Simulation summary

La₂Ge₅ in Cmmm was studied in r²SCAN, where its bare conduction-electron plasma energy Ep equals 3.48 eV, its smallest eigenvalue of the unscreened plasma frequency tensor equals 1.03 eV, its energy of the lowest plasmon mode equals 14.12 eV, its total solar absorptance of an opaque surface equals 42 %, its VLT (10 nm film) equals 24 % and its spectral width of the hyperbolic regime equals 0.00 eV.
Within r²SCAN, SnBF₄ in P2₁/c is found to have a CIE L* of 66, a colour parameter a* of -6, a yellowness (b*) of -1 and a chroma in the CIE L*a*b* colour space of 6.
CoFeLaP₂ in I4̄m2 was studied in r²SCAN (remark: metallic, and in good metals electrons carry most of the heat), where its Pugh's ratio B/G equals 1.64, its longitudinal sound velocity equals 6.09 km/s, its transverse wave speed cT equals 3.53 km/s, its vm equals 3.92 km/s, its θ_Debye equals 465 K and its amorphous limit of the lattice thermal conductivity equals 1.2 W/m-K.
Ga₅Ni₃La₂ in Ibam was studied in r²SCAN, where its partial DOS of La 5d states at EF per eV and La atom equals 0.56, its partial DOS of La 4f states at EF per eV and La atom equals 0.072, its partial DOS of Ni 3d states at EF per eV and Ni atom equals 0.50, its partial DOS of Ga 4s states at EF per eV and Ga atom equals 0.032 and its partial DOS of Ga 4p states at EF per eV and Ga atom equals 0.31.